* CoSi2 (space group Fm-3m), fluorite-type structure, in tension along [221], other stresses relaxed: RPBE true stress in tension at 1% strain 2.01 GPa, true stress in tension at 2.5% strain 4.95 GPa, true stress in tension at 5% strain 9.14 GPa, true stress in tension at 6.2% strain 10.4 GPa, true stress in tension at 6.9% strain 10.8 GPa, true stress in tension at 7.5% strain 10.9 GPa